Calculations on a sheet of orthorhombic palladium tetrafluoride (PdF4) (Cmce) (layer number N = 1) with r2SCAN+D3(BJ) yield a formation energy from the elements of -1.23 eV/atom.

With HSE06, we obtain for the (110) surface plane of tetragonal Pt2IrNb3 (P4/mmm) (6.0 Å thick film) a DOS near EF (about ±0.2 eV) of 0.835 states/eV per atom.

With r2SCAN, we obtain for a (11-20) film of BiSnNi (thickness ≈ 8 Å, indices referred to the ordered cell, Pb substituted for the outermost Sn) (remark: doubtful) a DOS near EF (about ±0.2 eV) of 0.501 states/eV per atom.

Calculations on CaIn2SnBi2 (Pmc21) with PET-MAD-S 1.6 (machine-learned potential) (remark: doubtful: it relaxed to a cell whose proportions differ from the given one's by over 8%) yield a lowest zone-centre optic mode frequency (negative when imaginary) of 25.08 cm-1.

Calculations on a Pd atom occupying a Cu lattice site in tetragonal ZnCu2Sc3 (P4/mmm) (x_Pd = 25%) with revTPSS yield a DOS near EF (about ±0.4 eV) of 0.792 states/eV per atom.

With PET-OMat-S (machine-learned potential), we obtain for orthorhombic Sn3Fe2V (Cmmm) a formation energy from the elements of 0.02 eV/atom.

Calculations on the (110) surface plane of tetragonal AgNbZr2 (P4/mmm) (4.8 Å thick film) with HSE06 (remark: doubtful: it includes the strain energy of another functional's geometry) yield a surface formation energy of 1.67 J/m^2.

Calculations on a neutral Al-on-As antisite in In4AlP3As2 (Imm2) (30-atom cell, from the pure elements) with PBEsol (remark: doubtful: it relaxed to a cell whose proportions differ from the given one's by over 8%) yield a formation energy of 2.81 eV.